According to RPBE, O at the Σ11 (113)[1-10] symmetric tilt grain boundary in bcc Mo (1.01 solute atoms per nm²) (remark: the same calculation in r2SCAN missed its lab check) has a segregation energy from its most stable site in bulk Mo (negative if bound) (most stable site) of -2.26 eV.